Computed values

We ran HSE06 on HSE06+D3(BJ) geometries on an S atom (bonded to 3 Mo at 2.39 Å; 2.8 Å from the defect's centre; 1.5 Å into the monolayer MoS2 from the interface) at an O dangling bond (backed by one Si) (charge -1; 0.7 Å into the amorphous SiO2 from the interface) in a stack of a-SiO2 on monolayer MoS2 (remark: one small model of the interface) and found that its ground-state intrinsic atomic orbital charge q_IAO of S is -0.09 e.
We ran HSE06 on HSE06+D3(BJ) geometries on an S atom (bonded to 3 Mo at 2.38 to 2.39 Å; 1.6 Å into the monolayer MoS2 from the interface) in a stack of a-HfO2 on monolayer MoS2 (remark: one small model of the interface) and found that its ground-state intrinsic atomic orbital charge q_IAO of S is -0.20 e.
When an added S atom (bonded to 2 Si at 2.12 Å with an angle of 102°; 4.8 Å into the amorphous Si4O5N2 from the interface) at an N dangling bond (backed by two Si) with S in place of the N (charge 0; 4.8 Å into the amorphous Si4O5N2 from the interface) in a stack of Si(001)–Si4O5N2 interface is calculated with HSE06 (remark: one small model of the interface), the ground-state intrinsic atomic orbital charge q_IAO of S is -0.44 e.